Crystal	Case	Method	Remark	Result
N at the Σ11 (113)[1-10] symmetric tilt grain boundary in fcc Cu	interstitial, 1.18 solute atoms per nm²	PBEsol + Landauer transport	the same calculation in r2SCAN missed its lab check on pure metals' clean boundaries; may not be converged	specific resistance added to the clean boundary's 0.155 fΩ m²; specific resistance 0.220 fΩ m²; mean electron reflection probability 20.0 %; Landauer conductance per area 0.9089 ×10¹⁵ S/m²
C interstitial solute at the 70° (10 -6 -4 1)/(8 -6 -2 -9) asymmetric GB in hcp-Ru	number 59 of 94 candidate sites, most stable first, ranked by a machine-learned force field, solute areal density 0.99 nm⁻²	LAK + Landauer transport	the same calculation in r2SCAN missed its lab check on pure metals' clean boundaries	specific resistance added to the clean boundary's 0.114 fΩ m²; specific resistance 0.879 fΩ m²; mean electron reflection probability (incident from the (10 -6 -4 1) grain) 55.5 %; mean electron reflection probability (incident from the (8 -6 -2 -9) grain) 60.8 %; Landauer conductance per area 0.6614 ×10¹⁵ S/m²
interstitial C at a Σ17 61.9° (1 -5 5)/(-7 -1 1) asymmetric GB in bcc Mo	number 34 of 64 candidate sites, most stable first, ranked by a machine-learned force field, solute areal density 0.71 nm⁻²	PBEsol + Landauer transport	the same calculation in r2SCAN missed its lab check on pure metals' clean boundaries; may depend on the cell's size	specific resistance added to the clean boundary's -0.018 fΩ m²; specific resistance 0.881 fΩ m²; mean electron reflection probability (incident from the (1 -5 5) grain) 51.1 %; mean electron reflection probability (incident from the (-7 -1 1) grain) 53.5 %; Landauer conductance per area 0.5936 ×10¹⁵ S/m²
Σ5 (310)[001] symmetric tilt GB in CsCl-type RuAl with Ti on Al sites	segregant areal density 1.18 nm^-2	LAK + Landauer transport	the same calculation in r2SCAN missed its lab check on pure metals' clean boundaries; the solute hardly binds there; the solute's site lies off the boundary plane; may not be converged	specific resistance added to the clean boundary's 0.020 fΩ m²; specific resistance 2.59 fΩ m²; mean electron reflection probability 77.1 %; Landauer conductance per area 0.2975 ×10¹⁵ S/m²
Mo substituting for Al at the Σ3 (112)[1-10] symmetric tilt grain boundary in CsCl-type NiAl	1.24 solute atoms per nm²	r²SCAN + Landauer transport	this method missed its lab check on pure metals' clean boundaries; may not be converged	specific resistance added to the clean boundary's 0.301 fΩ m²; specific resistance 0.592 fΩ m²; mean electron reflection probability 38.2 %; Landauer conductance per area 0.6462 ×10¹⁵ S/m²